Relaxed structures from a DFT study of vanadium (V, which isn't a vacancy) on Ga's site in GaAs (F-43m)

They can include metastable forms and reference structures, such as a clean host or a free molecule. Learned potentials proposed many of the starting structures, and made any amorphous part.

A periodic cell (As128Ga127V, charge -1, net moment 3 μB), relaxed in DD-r2SCAN (8.6% exact exchange):
256
Lattice="-11.3151 11.3151 11.3151 11.3151 -11.3151 11.3151 11.3151 11.3151 -11.3151" pbc="T T T"
Ga 11.353 8.508 -8.5
Ga 8.508 11.353 -8.5
As 7.076 7.077 -7.075
As 12.729 7.069 -7.067
As 9.904 9.905 -7.084
As 7.068 12.73 -7.067
Ga 5.662 5.662 -5.661
Ga 11.318 5.658 -5.656
Ga 8.496 8.496 -5.668
Ga 5.657 11.319 -5.656
As 7.075 4.246 -4.246
As 12.729 4.242 -4.24
As 4.246 7.075 -4.246
As 9.902 7.075 -4.246
As 7.074 9.902 -4.246
As 4.241 12.73 -4.24
Ga 5.657 2.834 -2.831
Ga 11.316 2.828 -2.827
Ga 16.983 2.821 -2.819
Ga 2.834 5.657 -2.831
Ga 8.489 5.661 -2.832
Ga 14.147 5.655 -2.826
Ga 5.661 8.49 -2.832
Ga 11.318 8.488 -2.832
Ga 2.827 11.317 -2.827
Ga 8.487 11.318 -2.832
Ga 5.654 14.147 -2.826
Ga 2.821 16.984 -2.819
As 1.426 1.426 -1.373
As 7.067 1.415 -1.414
As 12.731 1.414 -1.413
As 18.401 1.413 -1.409
As 9.901 4.244 -1.415
As 15.561 4.241 -1.413
As 4.262 4.263 -1.415
As 1.414 7.068 -1.414
As 7.081 7.082 -1.416
As 12.73 7.072 -1.414
As 4.243 9.901 -1.415
As 9.903 9.903 -1.417
As 1.413 12.732 -1.413
As 7.072 12.731 -1.414
As 4.241 15.562 -1.413
As 1.413 18.401 -1.409
Ga 5.645 0.003 0.003
Ga 11.315 -0.001 -0.001
Ga 2.839 2.84 -0.018
Ga 8.483 2.828 -0.003
Ga 14.148 2.828 0.002
Ga 0.002 5.645 0.003
Ga 5.668 5.669 -0.005
Ga 11.316 5.658 0
Ga 2.828 8.483 -0.003
Ga 8.492 8.492 0
Ga 5.657 11.316 0
Ga 11.313 11.314 0.001
Ga 2.827 14.149 0.002
As 1.425 -1.373 1.426
As 7.067 -1.414 1.415
As 12.731 -1.413 1.414
As 18.401 -1.41 1.413
As -1.374 1.426 1.427
As 4.238 1.418 1.419
As 9.898 1.409 1.41
As 15.564 1.414 1.414
As 1.418 4.239 1.419
As 7.071 4.243 1.412
As 12.731 4.243 1.414
As -1.415 7.068 1.415
As 4.243 7.072 1.412
As 9.902 7.073 1.415
As 1.409 9.898 1.41
As 7.072 9.902 1.415
As -1.414 12.732 1.414
As 4.242 12.732 1.414
As 1.413 15.564 1.414
As -1.41 18.401 1.413
Ga 5.657 -2.831 2.835
Ga 11.316 -2.827 2.828
Ga 16.983 -2.82 2.822
Ga 2.839 -0.018 2.84
Ga 8.483 -0.003 2.828
Ga 14.148 0.002 2.828
Ga -0.019 2.84 2.84
Ga 5.654 2.824 2.824
Ga 11.315 2.819 2.819
Ga 16.976 2.832 2.832
Ga -2.832 5.657 2.835
Ga 2.823 5.654 2.824
Ga 8.485 5.654 2.824
Ga 14.143 5.66 2.831
Ga -0.004 8.483 2.829
Ga 5.654 8.485 2.824
Ga 11.314 8.486 2.833
Ga -2.828 11.317 2.828
Ga 2.819 11.316 2.819
Ga 8.486 11.315 2.833
Ga 0.001 14.149 2.828
Ga 5.66 14.144 2.831
Ga -2.82 16.984 2.822
Ga 2.831 16.976 2.832
As 7.075 -4.246 4.247
As 12.729 -4.24 4.242
As 9.901 -1.415 4.244
As 15.561 -1.413 4.242
As 1.418 1.418 4.239
As 7.071 1.412 4.244
As 12.731 1.414 4.243
As 4.24 4.241 4.241
As 9.898 4.227 4.228
As 15.557 4.245 4.245
As -4.246 7.075 4.247
As 1.411 7.072 4.244
As 7.067 7.067 4.236
As 12.73 7.072 4.246
As -1.415 9.901 4.244
As 4.227 9.899 4.228
As 9.9 9.9 4.246
As -4.241 12.73 4.242
As 1.413 12.732 4.243
As 7.072 12.731 4.246
As -1.414 15.562 4.242
As 4.244 15.557 4.245
As 4.262 -1.415 4.263
As -1.416 4.263 4.263
Ga 0.002 0.003 5.646
Ga 11.312 5.635 5.636
Ga 5.635 11.313 5.636
Ga 5.662 -5.662 5.663
Ga 11.318 -5.656 5.658
Ga 2.834 -2.831 5.658
Ga 8.489 -2.832 5.662
Ga 14.147 -2.826 5.655
Ga 5.668 -0.005 5.669
Ga 11.316 0 5.658
Ga -2.832 2.834 5.658
Ga 2.823 2.824 5.655
Ga 8.485 2.823 5.655
Ga 14.143 2.831 5.66
Ga -5.662 5.662 5.663
Ga -0.005 5.669 5.669
Ga 5.652 5.653 5.653
Ga -2.833 8.49 5.662
Ga 2.823 8.485 5.655
Ga 8.479 8.48 5.652
Ga -5.657 11.319 5.658
Ga -0.001 11.316 5.658
Ga 11.312 11.313 5.67
Ga -2.827 14.147 5.655
Ga 2.83 14.144 5.66
As 9.895 7.036 7.036
As 7.035 9.895 7.036
As 7.076 -7.075 7.077
As 12.729 -7.067 7.069
As 4.246 -4.246 7.076
As 9.902 -4.246 7.075
As 1.414 -1.414 7.068
As 7.081 -1.416 7.082
As 12.73 -1.415 7.073
As -1.415 1.415 7.068
As 4.243 1.412 7.072
As 9.902 1.415 7.073
As -4.246 4.246 7.076
As 1.411 4.243 7.072
As 7.067 4.236 7.068
As 12.73 4.245 7.073
As -7.075 7.077 7.077
As -1.417 7.082 7.082
As 4.235 7.067 7.068
As -4.247 9.902 7.075
As 1.414 9.902 7.073
As -7.068 12.73 7.069
As -1.415 12.731 7.073
As 4.245 12.731 7.073
Ga 11.353 -8.5 8.509
Ga 8.496 -5.668 8.497
Ga 5.661 -2.832 8.49
Ga 11.318 -2.832 8.488
Ga 2.828 -0.003 8.484
Ga 8.492 -0.001 8.492
Ga -0.004 2.828 8.484
Ga 5.654 2.823 8.485
Ga 11.314 2.833 8.487
Ga -2.833 5.661 8.49
Ga 2.823 5.654 8.485
Ga 8.48 5.652 8.48
Ga -5.669 8.496 8.497
Ga -0.001 8.492 8.492
Ga 5.651 8.48 8.48
Ga 11.295 8.451 8.451
Ga -2.833 11.318 8.488
Ga 2.832 11.315 8.487
Ga 8.45 11.295 8.451
Ga -8.5 11.353 8.509
As 9.782 9.783 9.783
As 9.904 -7.084 9.905
As 7.074 -4.246 9.902
As 4.243 -1.415 9.901
As 9.903 -1.417 9.904
As 1.409 1.409 9.899
As 7.072 1.415 9.903
As -1.415 4.244 9.901
As 4.227 4.227 9.899
As 9.9 4.246 9.901
As 7.035 7.036 9.896
As -4.247 7.075 9.903
As 1.414 7.073 9.903
As -7.085 9.905 9.905
As -1.417 9.903 9.904
As 4.245 9.9 9.901
V 11.22 11.221 11.22
Ga 5.657 -5.656 11.319
Ga 2.827 -2.827 11.317
Ga 8.487 -2.832 11.318
Ga 5.657 0 11.317
Ga 11.313 0.001 11.314
Ga -2.828 2.828 11.317
Ga 2.819 2.819 11.316
Ga 8.486 2.833 11.315
Ga 5.635 5.636 11.313
Ga -5.657 5.658 11.319
Ga -0.001 5.658 11.317
Ga 11.312 5.67 11.313
Ga -2.833 8.488 11.318
Ga 2.832 8.486 11.315
Ga 8.45 8.451 11.295
Ga 5.669 11.313 11.313
Ga 8.508 -8.5 11.354
Ga -8.501 8.508 11.354
As 7.068 -7.067 12.73
As 4.241 -4.24 12.73
As 1.413 -1.413 12.732
As 7.072 -1.415 12.731
As -1.414 1.414 12.732
As 4.242 1.414 12.732
As -4.241 4.242 12.73
As 1.413 4.243 12.732
As 7.072 4.245 12.731
As -7.068 7.069 12.73
As -1.415 7.072 12.731
As 4.245 7.072 12.731
Ga 5.654 -2.826 14.148
Ga 2.827 0.002 14.149
Ga 0.001 2.828 14.149
Ga 5.66 2.831 14.144
Ga -2.827 5.655 14.148
Ga 2.83 5.66 14.144
As 4.241 -1.413 15.562
As 1.413 1.414 15.565
As -1.414 4.241 15.562
As 4.244 4.245 15.558
Ga 2.821 -2.82 16.984
Ga -2.82 2.821 16.984
Ga 2.831 2.832 16.976
As 1.412 -1.41 18.401
As -1.41 1.413 18.402

A periodic cell (As128Ga127V, net moment 2 μB), relaxed in r2SCAN:
256
Lattice="-11.3357 11.3357 11.3357 11.3357 -11.3357 11.3357 11.3357 11.3357 -11.3357" pbc="T T T"
Ga 11.339 8.496 -8.496
Ga 8.496 11.339 -8.496
As 7.085 7.085 -7.085
As 12.753 7.079 -7.079
As 9.918 9.918 -7.084
As 7.079 12.754 -7.079
Ga 5.668 5.668 -5.668
Ga 11.333 5.665 -5.664
Ga 8.501 8.502 -5.668
Ga 5.664 11.334 -5.665
As 7.085 4.251 -4.251
As 4.251 7.085 -4.251
As 9.918 7.085 -4.25
As 7.084 9.918 -4.25
As 12.752 4.249 -4.249
As 4.249 12.753 -4.249
Ga 5.669 2.834 -2.834
Ga 11.335 2.833 -2.833
Ga 17.003 2.834 -2.833
Ga 2.833 5.669 -2.834
Ga 8.501 5.668 -2.833
Ga 14.169 5.668 -2.833
Ga 5.667 8.502 -2.833
Ga 11.335 8.502 -2.834
Ga 2.832 11.335 -2.833
Ga 8.501 11.336 -2.834
Ga 5.668 14.169 -2.834
Ga 2.833 17.004 -2.834
As 1.421 1.421 -1.421
As 7.084 1.417 -1.416
As 12.752 1.417 -1.416
As 18.42 1.418 -1.417
As 4.256 4.257 -1.418
As 9.918 4.251 -1.416
As 15.585 4.251 -1.417
As 1.416 7.085 -1.417
As 7.086 7.086 -1.417
As 12.752 7.085 -1.417
As 4.25 9.919 -1.417
As 9.918 9.919 -1.417
As 1.416 12.753 -1.416
As 7.084 12.752 -1.417
As 4.251 15.586 -1.417
As 1.417 18.42 -1.417
V 0 0 0
Ga 5.667 0 0
Ga 11.335 0 0
Ga 17.004 0 0
Ga 2.839 2.84 -0.003
Ga 8.501 2.834 0
Ga 14.169 2.834 0
Ga 0 5.667 0
Ga 5.67 5.671 0.002
Ga 11.335 5.668 0
Ga 2.833 8.502 0
Ga 8.502 8.503 0.001
Ga -0.001 11.336 0
Ga 5.667 11.336 0
Ga 2.833 14.17 0
Ga 0 17.005 0
As 1.421 -1.421 1.421
As 7.084 -1.417 1.417
As 12.753 -1.417 1.417
As 18.42 -1.417 1.418
As -1.421 1.421 1.421
As 4.251 1.418 1.418
As 9.918 1.417 1.417
As 15.586 1.417 1.417
As 1.417 4.251 1.418
As 7.085 4.251 1.418
As 12.752 4.251 1.417
As -1.417 7.085 1.417
As 4.251 7.086 1.418
As 9.918 7.085 1.417
As 1.416 9.918 1.417
As 7.084 9.919 1.417
As -1.417 12.753 1.417
As 4.25 12.752 1.417
As 1.416 15.586 1.417
As -1.418 18.42 1.418
Ga 5.669 -2.834 2.834
Ga 11.335 -2.833 2.833
Ga 17.003 -2.834 2.834
Ga 2.839 -0.003 2.84
Ga 8.501 0 2.834
Ga 14.169 0 2.834
Ga -0.004 2.84 2.84
Ga 5.667 2.834 2.834
Ga 11.335 2.833 2.833
Ga 17.002 2.834 2.834
Ga -2.834 5.669 2.834
Ga 2.833 5.668 2.834
Ga 8.502 5.668 2.834
Ga 14.169 5.668 2.834
Ga -0.001 8.501 2.834
Ga 5.668 8.502 2.834
Ga 11.335 8.502 2.834
Ga -2.834 11.335 2.833
Ga 2.832 11.336 2.833
Ga 8.501 11.336 2.834
Ga 0 14.17 2.834
Ga 5.667 14.169 2.834
Ga -2.834 17.004 2.834
Ga 2.833 17.002 2.834
As 12.752 -4.249 4.25
As 9.918 4.25 4.25
As 4.249 9.919 4.25
As -4.25 12.753 4.25
As 7.085 -4.251 4.251
As 4.256 -1.418 4.257
As 9.918 -1.417 4.251
As 15.585 -1.417 4.251
As 1.417 1.417 4.251
As 7.085 1.418 4.251
As 12.752 1.417 4.251
As -1.418 4.256 4.257
As 4.25 4.251 4.251
As 15.586 4.251 4.251
As -4.252 7.085 4.251
As 1.417 7.085 4.251
As 7.084 7.085 4.251
As 12.753 7.085 4.251
As -1.417 9.919 4.251
As 9.918 9.919 4.251
As 1.416 12.752 4.251
As 7.084 12.753 4.251
As -1.418 15.586 4.251
As 4.251 15.586 4.251
Ga 5.668 -5.668 5.668
Ga 11.333 -5.665 5.665
Ga 2.833 -2.834 5.669
Ga 8.501 -2.833 5.668
Ga 14.169 -2.834 5.668
Ga 0 0 5.667
Ga 5.67 0.002 5.671
Ga 11.335 0 5.668
Ga -2.834 2.834 5.669
Ga 2.833 2.834 5.668
Ga 8.502 2.834 5.668
Ga 14.169 2.834 5.668
Ga -5.669 5.668 5.668
Ga 0.001 5.671 5.671
Ga 5.667 5.668 5.668
Ga 11.337 5.665 5.665
Ga -2.834 8.502 5.668
Ga 2.833 8.502 5.668
Ga 8.501 8.502 5.667
Ga -5.665 11.334 5.665
Ga -0.001 11.336 5.668
Ga 5.664 11.338 5.665
Ga -2.834 14.169 5.668
Ga 2.833 14.169 5.668
As 7.084 -7.085 7.085
As 12.753 -7.079 7.08
As 4.251 -4.251 7.085
As 9.918 -4.25 7.085
As 1.416 -1.417 7.085
As 7.086 -1.417 7.086
As 12.752 -1.417 7.085
As -1.417 1.417 7.085
As 4.251 1.417 7.086
As 9.918 1.417 7.085
As -4.252 4.251 7.085
As 1.417 4.251 7.086
As 7.084 4.251 7.085
As 12.753 4.25 7.085
As -7.085 7.085 7.085
As -1.417 7.086 7.086
As 4.25 7.085 7.085
As 9.917 7.08 7.08
As -4.251 9.918 7.085
As 1.416 9.919 7.085
As 7.079 9.918 7.08
As -7.08 12.754 7.08
As -1.417 12.752 7.085
As 4.25 12.753 7.085
Ga 11.339 -8.496 8.496
Ga 8.501 -5.668 8.502
Ga 5.667 -2.834 8.502
Ga 11.335 -2.834 8.502
Ga 2.833 0 8.502
Ga 8.502 0 8.503
Ga -0.001 2.834 8.502
Ga 5.668 2.834 8.502
Ga 11.335 2.834 8.502
Ga -2.834 5.667 8.502
Ga 2.833 5.668 8.502
Ga 8.501 5.667 8.502
Ga -5.668 8.502 8.502
Ga 0 8.503 8.503
Ga 5.666 8.502 8.502
Ga 11.332 8.496 8.496
Ga -8.496 11.339 8.496
Ga -2.835 11.336 8.502
Ga 2.834 11.336 8.502
Ga 8.496 11.333 8.496
As 9.918 -7.084 9.918
As 7.084 -4.25 9.918
As 4.25 -1.417 9.919
As 9.918 -1.417 9.919
As 1.416 1.417 9.919
As 7.084 1.417 9.919
As 4.249 4.25 9.919
As -1.417 4.251 9.919
As 9.919 4.251 9.919
As -4.251 7.085 9.918
As 1.416 7.085 9.919
As 7.079 7.08 9.918
As -7.085 9.918 9.919
As -1.418 9.919 9.919
As 4.25 9.919 9.919
As 9.914 9.915 9.915
Ga 8.496 -8.496 11.339
Ga 5.664 -5.665 11.334
Ga 2.832 -2.833 11.336
Ga 8.501 -2.834 11.336
Ga -0.001 0 11.336
Ga 5.667 0 11.336
Ga -2.834 2.833 11.336
Ga 2.832 2.833 11.336
Ga 8.501 2.834 11.336
Ga -5.665 5.665 11.334
Ga -0.001 5.668 11.336
Ga 5.664 5.665 11.338
Ga -8.496 8.496 11.339
Ga -2.835 8.502 11.336
Ga 2.834 8.502 11.336
Ga 8.496 8.496 11.333
As 7.079 -7.079 12.754
As 4.249 -4.25 12.753
As 1.416 -1.417 12.753
As 7.084 -1.417 12.753
As -1.417 1.417 12.753
As 4.25 1.417 12.753
As -4.25 4.25 12.753
As 1.416 4.251 12.753
As 7.084 4.25 12.753
As -7.08 7.079 12.754
As -1.417 7.085 12.753
As 4.25 7.085 12.753
Ga 5.668 -2.834 14.169
Ga 2.833 0 14.17
Ga 0 2.834 14.17
Ga 5.667 2.834 14.17
Ga -2.834 5.668 14.169
Ga 2.833 5.668 14.17
As 4.251 -1.417 15.586
As 1.416 1.417 15.587
As -1.418 4.251 15.586
As 4.251 4.251 15.586
Ga 2.833 -2.834 17.004
Ga 0 0 17.005
Ga -2.834 2.834 17.004
Ga 2.833 2.834 17.003
As 1.417 -1.417 18.42
As -1.418 1.418 18.42

A periodic cell (As128Ga127V, charge -1, net moment 3 μB), relaxed in r2SCAN:
256
Lattice="-11.3357 11.3357 11.3357 11.3357 -11.3357 11.3357 11.3357 11.3357 -11.3357" pbc="T T T"
Ga 11.371 8.526 -8.518
Ga 8.525 11.372 -8.518
As 7.089 7.089 -7.088
As 12.752 7.085 -7.082
As 9.922 9.923 -7.096
As 7.084 12.753 -7.082
Ga 5.672 5.673 -5.672
Ga 11.339 5.67 -5.668
Ga 8.511 8.512 -5.678
Ga 5.669 11.34 -5.668
As 7.088 4.254 -4.253
As 4.253 7.088 -4.253
As 9.92 7.088 -4.254
As 7.088 9.92 -4.254
As 12.752 4.251 -4.249
As 4.25 12.753 -4.249
Ga 5.667 2.84 -2.836
Ga 11.337 2.834 -2.832
Ga 17.014 2.827 -2.825
Ga 2.839 5.668 -2.836
Ga 8.505 5.672 -2.837
Ga 14.173 5.665 -2.831
Ga 5.671 8.505 -2.837
Ga 11.338 8.503 -2.837
Ga 2.833 11.337 -2.832
Ga 8.503 11.339 -2.837
Ga 5.665 14.173 -2.831
Ga 2.826 17.014 -2.825
As 1.418 1.419 -1.365
As 7.08 1.418 -1.416
As 12.754 1.417 -1.416
As 18.433 1.415 -1.412
As 15.59 4.249 -1.416
As 4.269 4.27 -1.418
As 9.919 4.252 -1.417
As 1.417 7.08 -1.416
As 7.094 7.095 -1.419
As 12.753 7.085 -1.417
As 4.251 9.919 -1.417
As 9.921 9.922 -1.419
As 1.416 12.755 -1.416
As 7.085 12.754 -1.417
As 4.248 15.591 -1.415
As 1.415 18.434 -1.412
Ga 5.655 0.003 0.003
Ga 11.336 0 0
Ga 2.842 2.843 -0.018
Ga 8.498 2.834 -0.003
Ga 14.174 2.833 0.002
Ga 0.002 5.655 0.003
Ga 5.678 5.679 -0.005
Ga 11.336 5.668 0
Ga 2.833 8.499 -0.003
Ga 8.507 8.508 -0.001
Ga -0.001 11.337 0
Ga 5.667 11.337 0
Ga 2.832 14.175 0.002
As 1.418 -1.366 1.419
As 7.08 -1.417 1.418
As 12.754 -1.416 1.417
As 18.433 -1.413 1.415
As -1.366 1.419 1.419
As 4.245 1.421 1.421
As 9.916 1.413 1.413
As 15.592 1.416 1.416
As 1.42 4.245 1.421
As 7.084 4.251 1.415
As 12.754 4.25 1.417
As -1.417 7.08 1.418
As 4.25 7.084 1.415
As 9.92 7.086 1.417
As 1.412 9.916 1.413
As 7.085 9.92 1.417
As -1.416 12.755 1.417
As 4.25 12.755 1.417
As 1.415 15.593 1.416
As -1.413 18.434 1.415
Ga 5.667 -2.836 2.84
Ga 11.337 -2.833 2.834
Ga 17.014 -2.825 2.827
Ga 2.842 -0.019 2.843
Ga 8.498 -0.003 2.834
Ga 14.174 0.002 2.833
Ga -0.019 2.843 2.843
Ga 5.664 2.829 2.829
Ga 11.336 2.825 2.825
Ga 17.007 2.836 2.837
Ga -2.837 5.668 2.84
Ga 2.828 5.664 2.829
Ga 8.5 5.665 2.829
Ga 14.17 5.67 2.836
Ga -0.004 8.499 2.834
Ga 5.664 8.5 2.829
Ga 11.335 8.502 2.838
Ga -2.833 11.337 2.834
Ga 2.825 11.337 2.825
Ga 8.501 11.336 2.838
Ga 0.001 14.175 2.833
Ga 5.67 14.17 2.836
Ga -2.826 17.014 2.827
Ga 2.836 17.008 2.837
As 15.59 -1.416 4.249
As 1.42 1.421 4.246
As 4.247 4.248 4.248
As 9.916 4.236 4.236
As 7.08 7.08 4.244
As 4.236 9.917 4.236
As -1.416 15.591 4.249
As 7.088 -4.254 4.254
As 12.752 -4.249 4.251
As 4.269 -1.418 4.27
As 9.919 -1.417 4.252
As 7.083 1.414 4.251
As 12.754 1.417 4.251
As -1.419 4.27 4.27
As 15.586 4.252 4.253
As -4.254 7.088 4.254
As 1.414 7.084 4.251
As 12.753 7.085 4.253
As -1.418 9.919 4.252
As 9.918 9.918 4.254
As -4.25 12.753 4.251
As 1.416 12.755 4.251
As 7.085 12.754 4.253
As 4.252 15.586 4.253
Ga 11.333 5.647 5.647
Ga 5.646 11.334 5.647
Ga 5.672 -5.672 5.673
Ga 11.339 -5.668 5.67
Ga 2.839 -2.836 5.668
Ga 8.505 -2.837 5.672
Ga 14.173 -2.831 5.666
Ga 0.002 0.003 5.656
Ga 5.678 -0.006 5.679
Ga 11.336 0 5.668
Ga -2.837 2.84 5.668
Ga 2.828 2.829 5.664
Ga 8.5 2.828 5.665
Ga 14.17 2.836 5.671
Ga -5.672 5.673 5.673
Ga -0.006 5.679 5.679
Ga 5.662 5.663 5.663
Ga -2.838 8.505 5.672
Ga 2.828 8.5 5.665
Ga 8.495 8.495 5.662
Ga -5.669 11.34 5.67
Ga -0.001 11.337 5.668
Ga 11.333 11.333 5.68
Ga -2.832 14.173 5.666
Ga 2.835 14.17 5.67
As 7.089 -7.088 7.09
As 12.752 -7.083 7.085
As 4.253 -4.254 7.089
As 9.92 -4.254 7.088
As 1.417 -1.417 7.081
As 7.094 -1.419 7.095
As 12.753 -1.417 7.086
As -1.417 1.418 7.081
As 4.25 1.414 7.084
As 9.92 1.417 7.086
As 7.08 4.243 7.08
As -4.254 4.254 7.089
As 1.414 4.251 7.084
As 12.753 4.253 7.085
As -7.088 7.089 7.09
As -1.42 7.095 7.095
As 4.243 7.08 7.08
As 9.913 7.05 7.051
As -4.255 9.92 7.088
As 1.416 9.92 7.086
As 7.05 9.913 7.051
As -7.083 12.753 7.085
As -1.418 12.754 7.086
As 4.252 12.754 7.085
Ga 11.371 -8.519 8.526
Ga 8.511 -5.678 8.512
Ga 5.671 -2.837 8.506
Ga 11.338 -2.838 8.504
Ga 2.833 -0.003 8.499
Ga 8.507 -0.001 8.508
Ga -0.004 2.834 8.499
Ga 5.664 2.828 8.501
Ga 11.335 2.837 8.502
Ga -2.838 5.672 8.506
Ga 2.828 5.665 8.501
Ga 8.495 5.662 8.496
Ga -5.679 8.512 8.512
Ga -0.001 8.508 8.508
Ga 5.661 8.495 8.496
Ga 11.316 8.468 8.468
Ga -2.838 11.339 8.504
Ga 2.837 11.336 8.502
Ga 8.467 11.317 8.468
Ga -8.519 11.372 8.526
As 9.809 9.81 9.81
As 9.922 -7.097 9.923
As 7.088 -4.254 9.921
As 4.251 -1.417 9.919
As 9.921 -1.419 9.922
As 1.412 1.413 9.917
As 7.085 1.417 9.921
As 4.236 4.236 9.917
As -1.418 4.252 9.919
As 9.918 4.253 9.918
As -4.255 7.088 9.921
As 1.416 7.086 9.921
As 7.05 7.05 9.913
As -7.097 9.923 9.923
As -1.42 9.922 9.922
As 4.253 9.918 9.918
V 11.24 11.241 11.241
Ga 5.669 -5.668 11.34
Ga 2.833 -2.833 11.338
Ga 8.503 -2.838 11.339
Ga -0.001 0 11.337
Ga 5.667 0 11.337
Ga -2.833 2.834 11.338
Ga 2.825 2.825 11.337
Ga 8.501 2.837 11.336
Ga 5.647 5.647 11.334
Ga -5.669 5.67 11.34
Ga -0.001 5.668 11.337
Ga 11.333 5.679 11.334
Ga -2.838 8.503 11.339
Ga 2.837 8.502 11.336
Ga 8.467 8.468 11.317
Ga 5.679 11.333 11.334
Ga 8.526 -8.518 11.372
Ga -8.519 8.526 11.372
As 7.084 -7.083 12.753
As 4.25 -4.249 12.753
As 1.416 -1.416 12.755
As 7.085 -1.417 12.754
As -1.416 1.417 12.755
As 4.25 1.417 12.755
As -4.25 4.251 12.753
As 1.416 4.25 12.755
As 7.085 4.253 12.754
As -7.083 7.085 12.753
As -1.418 7.085 12.754
As 4.252 7.085 12.754
Ga 5.665 -2.831 14.174
Ga 2.832 0.002 14.175
Ga 0.001 2.833 14.175
Ga 5.67 2.836 14.17
Ga -2.832 5.665 14.174
Ga 2.835 5.67 14.17
As 4.248 -1.416 15.591
As 1.415 1.416 15.593
As -1.416 4.249 15.591
As 4.252 4.252 15.587
Ga 2.826 -2.825 17.015
Ga -2.826 2.827 17.015
Ga 2.836 2.836 17.008
As 1.415 -1.413 18.434
As -1.413 1.415 18.434
